With r2SCAN+rVV10, we obtain for (001)-oriented polar orthorhombic Hf0.5Zr0.5O2 (space group Pca2_1) between short-circuited oxygen-terminated IrO2(100) electrodes (8 cation planes thick, ordered alloy, rutile IrO2 strained to fit the film, abrupt single-domain model, polarization counted from cubic fluorite, with 1 O added for each outermost cation at its top interface, polarized away from the top interface, at the interface that the polarization points toward) (remark: not checked against measurements; the film became distorted at an interface; the film reconstructed here) a distance from the film's outermost cations to the electrode's first plane of 1.57 Å, a buckling of the electrode's first plane of 0.50 Å, a Bader charge of the nearer half of the electrode of -2.01 e/nm², a mean Bader charge of the film's outermost O of -1.14 e and a greatest height of the film's O beyond its outermost cations of 1.26 Å.
Calculations on SiH2Cl2 adsorbed on Co/Si-terminated CoSi(100) precovered with 0.6 iPr-dad per nm² (1.56 nm² cell, iPr-dad: 1,4-diisopropyl-1,4-diazabutadiene) with rev-vdW-DF2 (remark: an adsorbed state may be short-lived) yield a net Bader charge on the adsorbate of -0.32 e, a work function change on adsorption of 0.36 eV and a highest harmonic wavenumber of the adsorbate of 2115 cm-1.
With r2SCAN+rVV10, we obtain for the reaction As-Se + NH3 → As-NH2 + H-Se of one molecule with one As-Se bond in As2Se3 glass (at one 2.43 Å bond picked for a low transition state and for a low product, with the attacked As bonded to 3 Se, and the leaving Se to 2 As at an angle of 91° to the bond, in the product) (remark: a learned potential made the glass) a Bader charge of the attacked As of 0.87 e, a Bader charge of the leaving Se of -0.09 e, a Bader charge of the molecule's N of -1.32 e and a Bader charge of the transferred H of -0.06 e.
Calculations on Zr on the Si site next to N on the O site (Zr_Si–N_O) in quartz (SiO2) (P3_221) (in its lowest form at each charge) with r2SCAN (remark: the pair may not be bound; depends on the cell's size; not checked against measurements) yield a pressure coefficient of the transition level's height above the valence band (+1/0) of 77 meV/GPa and a pressure coefficient of the transition level's depth below the conduction band (+1/0) of 16 meV/GPa.
With harmonic transition-state theory on rev-vdW-DF2, we obtain for the reaction Rh(acac)3* → Rh(CH3C(O)CHC(CH2)O)(acac)2* + H* on Rh(211) precovered with 0.6 CH3 per nm² (1.78 nm² cell, acac: acetylacetonate) (remark: this method missed its lab check on clean surfaces' barriers; may be too fast, as any rise to the separated fragments isn't counted) a log10 of the forward rate constant in s⁻¹ (200 °C) of 8.8, a log10 of the forward rate constant in s⁻¹ (300 °C) of 9.3 and a log10 of the forward rate constant in s⁻¹ (400 °C) of 9.6.
With HSE06 ΔSCF, we obtain for a Ge atom (bonded to 2 Ge at 2.46 Å and 1 Si at 2.46 Å; 2.1 Å from the defect's centre; 4.7 Å into the Si0.5Ge0.5 from the interface) at a Si vacancy (charge -2; 3.5 Å into the Si0.5Ge0.5 from the interface) in a stack of heteroepitaxial Si0.5Ge0.5 on Si(001) constrained to the substrate's in-plane lattice constant (remark: atoms' shifts narrowly missed their lab check; one small model of the interface) a core-level Ge 2p binding-energy shift (relative to the same atom without the defect) of -0.99 eV.
Calculations on Hf on Si's site next to a vacancy of N in β-Si3N4 (P63/m) (charge -2, spin 1/2, on the N site with 3 Si at a mean 1.74 Å, about Cs symmetry, nucleus: Hf with 3 N at 2.06 to 2.07 Å, part of the defect and with the most spin) with HSE06 yield a net spin on the atom (in its Voronoi cell) of 0.458 electrons, a net s spin on the atom (in its PAW sphere) of 0.002 electrons, a net p spin on the atom (in its PAW sphere) of 0.010 electrons and a net d spin on the atom (in its PAW sphere) of 0.302 electrons.
Calculations on the reactant complex of the gas-phase ligand exchange Rh(acac)(cod) + Al(CH3)2Cl → Rh(cod)Cl + Al(acac)(CH3)2 (singlet; acac: acetylacetonate, cod: 1,5-cyclooctadiene) with ωB97X-D3(BJ) yield a Al-O distance (bond that the reaction forms) of 1.90 Å and a Al-O Mayer bond order (bond that the reaction forms) of 0.51.
With PBE0-D3(BJ)//ωB97X-D3(BJ), we obtain for the product complex of the gas-phase protolysis Rh(NH2)F5 + NH3 → Rh(NH2)2F4 + HF (doublet) (remark: not checked against measurements; spin-contaminated) an enthalpy at 298 K relative to the separated reactants of -183.5 kJ/mol.
Calculations on an ordered alloy with Os substituting for 1 of 16 Mo atoms in Mo (Im-3m) (neutral Mo15Os cell of symmetry Pm-3m, in tension along [100], other stresses relaxed) with r2SCAN yield a volume change (at 12.5% tensile strain) of 4.8 %, a volume change (at 13.8% tensile strain) of 4.9 % and a volume change (at 15% tensile strain) of 4.7 %.
With HSE06 ΔSCF on r2SCAN geometries, we obtain for a Ga atom (with a share of the trapped electrons; neighbours O at 1.89, 1.94 and 1.96 Å; nearest metal Ga at 2.55 Å; 1.41 Å from the defect) at an O vacancy (charge 0; the missing O was bonded to 3 Ga; nearest metals Ga at 1.4 Å, Ga at 1.7 Å, Ga at 2.8 Å, Ga at 3.1 Å and Ga at 3.3 Å) in amorphous indium gallium oxide with an atomic In:Ga ratio of 1:5 (remark: not checked against measurements; a learned potential made the glass; includes a lasting rearrangement of the glass) a core-level Ga 2p binding-energy shift (relative to its element's mean in the defect-free film) of -0.97 eV.
With r2SCAN on r2SCAN+rVV10 geometries, we obtain for a surface O atom (bonded to H and Zr, and to Si of the adsorbate; 0.4 Å above the adsorbate-free surface's top heavy atom) beside intact adsorbed SiHCl3 on hydroxylated (-111) surface of monoclinic ZrO2 with 4.5 bridging OH groups per nm² (coverage 0.75 per nm²) (remark: at best metastable, as a reacted form is lower; a bond of the surface opens) a Bader charge of O (ground state) of -1.46 e and a Bader charge of O (with the core hole, counting its charge) of -0.90 e.
With r2SCAN+rVV10, we obtain for polar orthorhombic HfO2 (S.G. 29, Pca21), 3.12% O site vacancies, uncompensated ((111) film at +2% biaxial strain, Hf32O62 cell, uniform polarization reversal with the polar and spacer layers swapping roles) (remark: another path to the same state is lower) a volume per cation site (at the transition state) of 35.19 Å³ and a calculated band gap (at the transition state) of 1.75 eV.
Calculations on the O self-interstitial next to the O self-interstitial (O_i–O_i) in monoclinic Ga2O3 (charge 0, at a 3-fold site of O, C1 but nearly Cs symmetry, local vibrational mode: the highest of 2, mainly a stretch of O-O) with r2SCAN yield a share of the mode's kinetic energy (on an O 1.47 Å from the defect's O) of 0.53 and a share of the mode's kinetic energy (on one of the defect's two O) of 0.42.
With PBEsol on HSE06 geometries, we obtain for B on Al's site next to Sc on Al's site in wurtzite AlN (P63mc) (charge -1, spin 1/2, about C1 symmetry, nucleus: Al with 4 N at 1.88 to 1.90 Å, 5.31 Å from the atom with the most spin) (remark: the isotropic part lacks core polarization) an isotropic ²⁷Al hyperfine coupling a of 61.9 MHz and an axial ²⁷Al hyperfine coupling b (A∥ = a + 2b) of 1.65 MHz.
Calculations on loss of one Br atom from adsorbed SiBr2 to the surface, forming SiBr* and Br*, on Si-terminated Mo5Si3(110) with RPBE//rev-vdW-DF2 (remark: not checked against measurements) yield a reaction energy (each species adsorbed separately) of -0.39 eV.
With PBEsol, we obtain for Ta-site S impurity at the edge dislocation (b = 1/2⟨111⟩) in Ta (Im-3m) (Burgers vector 1/2⟨111⟩, line along ⟨112⟩, glide plane (110), one defect per 8.0 Å of line) a distance from S to its nearest atom (in the bulk) of 2.52 Å and a Löwdin charge of S (in the bulk) of -0.01 e.
Calculations on aqueous Si–N bond cleavage in Si(NH2)2(OH)-NHSiH3 (Si3N4 cluster model) by H2O with the assistance of HF (3 further explicit waters, etchant at 1 mol/L, associative path) with B3LYP-D4/C-PCM (remark: this method missed its lab check; probably overstates the barrier, as another protonated group would leave first; ωB97M-V's Si-N barriers are far below those from measured etch rates) yield a Gibbs energy rise at 25 °C (between the two points that set ωB97M-V's barrier) of 51.1 kJ/mol.
With r2SCAN with semicore states, we obtain for a Zn atom (bonded to 4 O at 1.89 to 1.98 Å) in amorphous oxide with a metal composition of In:Ga:Zn = 1:3:2 (defect-free, quenched sample 6) (remark: such values missed their lab check; a learned potential made the glass) a quadrupole coupling C_Q of ⁶⁷Zn of 22.8 MHz.
Calculations on an In atom (bonded to 5 O; 3.39 Å from the defect) at an O vacancy holding one H (charge +1; as H on metal; the missing O was bonded to 2 In and 2 Zn; nearest metals Zn at 1.7 Å, Zn at 1.8 Å, In at 2.5 Å, In at 2.7 Å and Zn at 3.6 Å) in amorphous In-Ga-Zn oxide (In:Ga:Zn = 3:1:1) with LAK on r2SCAN geometries (remark: such values missed their lab check, which had only other elements; a learned potential made the glass) yield a quadrupole coupling C_Q of ¹¹⁵In of -209 MHz.
Calculations on a vacant Ga site next to S on the P site (Va_Ga–S_P) in zinc-blende GaP (in its lowest form at each charge) with HSE06 (remark: the spin is unsure; not checked against measurements) yield a relaxation volume (charge 0) of -7.6 Å³, a slope of the formation energy with tensile biaxial strain in the (001) plane (charge 0) of 48 meV/%, a slope of the formation energy with tensile strain under uniaxial stress along [110] (charge 0, minimum over orientations) of -4 meV/% and a slope of the formation energy with tensile strain under uniaxial stress along [110] (charge 0, maximum over orientations) of 51 meV/%.
Calculations on a single N atom inserted into amorphous TiSi (mean over cells, most stable site half filled in equilibrium with ideal N2 gas) with RPBE on rescaled r2SCAN geometries (remark: not checked against measurements; a learned potential made the glass) yield a log10 of the gas pressure in bar (25 °C) of -45.8 and a log10 of the gas pressure in bar (100 °C) of -34.8.
Calculations on V_O + H near the interface of m-HfO2(001) on amorphous SiO2 (0.6 Å into the amorphous SiO2 from interface 1) with HSE06 (remark: one site in one model; its rebonding leaves an atom further out short of a bond; this method missed its lab check) yield a transition level above valence band of monoclinic HfO2 (+1/-1) of 4.80 eV.
Calculations on Al-substituted perovskite BaTiO3 (1 Al_Ti + 1 H_i per 8 f.u.) (lowest arrangement found, stress-free, space group P1) with DD-PBE0 on r2SCAN+rVV10 geometries (remark: not checked against measurements) yield a calculated band gap of 3.57 eV.
Calculations on Te on a lattice site next to Te on a lattice site (Te_Si–Te_Si) in diamond cubic Si (net spin 0 μB at charge +2 and 1 μB at charge +1) with HISS (remark: it has rearranged away from the named sites; this method missed its lab check) yield a transition level above valence band (+2/+1) of 1.09 eV and a transition level below conduction band (+2/+1) of 0.33 eV.
With PBEsol on HSE06 geometries, we obtain for Ta at an interstitial site (Ta_i) in corundum (Al2O3) (charge +2, spin 1/2, about Ci symmetry, nucleus: O with 4 Al at 1.90 to 2.22 Å and 1 Ta at 2.08 Å, 2.08 Å from the atom with the most spin, mean of 2 alike) (remark: this charge is never the stable one) an isotropic ¹⁷O hyperfine coupling a of 0.78 MHz, an axial ¹⁷O hyperfine coupling b (A∥ = a + 2b) of -5.05 MHz, a quadrupole coupling eQVzz/h of ¹⁷O of -1.67 MHz and a net spin on the atom (in its Voronoi cell) of 0.042 electrons.
With rev-vdW-DF2, we obtain for Ti(CH3)Cl3* dissociation to TiCl3* + CH3* on Al3Ti(110)-Al (remark: this method missed its lab check; the program warned about an electronic state) an activation barrier from the adsorbed reactant of 0.63 eV and an energy of the transition state relative to the gas-phase reactant of -1.61 eV.
Calculations on the etch step Cl(g) → Cl (on the site's own Si), with the surface's Ge-Si parted (the first reaction of Cl• near the Si-Si back bond of (*Ge)(*Si)SiCl2; once the site has reacted with 1 Cl2) on Si0.5Ge0.5(100)-(2×1), with one Cl on each dimer atom (1.22 nm² cell) with r2SCAN+rVV10 (remark: includes the strain of a crowded layer; one random arrangement of the alloy; the etchant has already bound at the start; the saddle may be that of another motion; without the halogen atom's spin-orbit coupling) yield a zero-point correction to the transition-state energy (relative to the separated reactants) of 0.01 eV.
Calculations on a Zn atom (bonded to 4 O; to 3 O without the defect; 2.38 Å from the defect) at interstitial H (charge -1; as a hydroxyl; nearest metals Zn at 2.4 Å, Zn at 2.5 Å, In at 2.6 Å, Ga at 2.9 Å and Ga at 3.3 Å) in amorphous oxide with a metal composition of In:Ga:Zn = 2:3:1 with r2SCAN (remark: not checked against measurements; a learned potential made the glass; metals trap two of the electrons, and in HSE06 such forms are almost never as stable as charge +1; includes a lasting rearrangement of the glass; without the cell's charged background, about 0.2 eV higher per unit of positive charge; with the core hole its sign may differ) yield an initial-state Zn 1s binding-energy shift (relative to its element's mean in the defect-free film) of -0.83 eV and an initial-state Zn 1s binding-energy shift (relative to the same atom without the defect) of -0.95 eV.
Calculations on N_O near the a-Al2O3/a-In3GaZn2O8 interface (0.1 Å into the amorphous In3GaZn2O8 from interface 1, at a site bonded to 1 Al + 1 Ga + 1 In) with HISS (remark: one site in one model; includes a wider rearrangement of the stack; not converged with the cell's size; an unsure charge correction; its depth differs with its charge; the same calculation in HSE06 missed its lab check) yield an effective correlation energy U (charge +4) of 0.90 eV, an effective correlation energy U (charge +3) of 0.88 eV and an effective correlation energy U (charge +2) of -0.13 eV.
With harmonic transition-state theory on optB88-vdW//rev-vdW-DF2, we obtain for the reaction Ta((CH3)3CN)(N(CH3)2)* → Ta(N(CH3)2)* + (CH3)3CN* on Al-terminated Al3Ta(110) precovered with 17.2 Al per nm² (1.4 nm² cell) (remark: the same calculation in rev-vdW-DF2 missed its lab check on clean surfaces' barriers; the surface itself rearranges; the barrier may be too high, as the path starts above the reactants' lowest state; the saddle has no imaginary mode on a rigid slab; a lower path, on which other bonds change too, may exist) a log10 of the forward rate constant in s⁻¹ (200 °C) of 4.6, a log10 of the forward rate constant in s⁻¹ (300 °C) of 6.0 and a log10 of the forward rate constant in s⁻¹ (400 °C) of 7.0.
Calculations on V_O near the SiO2/Si0.75Ge0.25(001) interface, Si0.75Ge0.25 strained to Si (0.9 Å into the Si0.75Ge0.25 from interface 1, total charge 0, reaction: among the atoms of Si-Si + NH3, a step that breaks N-H and forms Si-H) with r2SCAN (remark: one path at one site in one model; a more direct path may be much lower; not checked against measurements) yield an energy of the transition state relative to the neutral site alone and NH3 in the gas of 0.15 eV.